Simulation summary

gaseous Zr(MeCp)Me⁻, quartet, anion of: methyl(methylcyclopentadienyl)zirconium by PBE0-D3(BJ)//ωB97X-D3(BJ) (remark: a ground state's spin is unsure) -> electronic energy of the doublet relative to the quartet 0.10 eV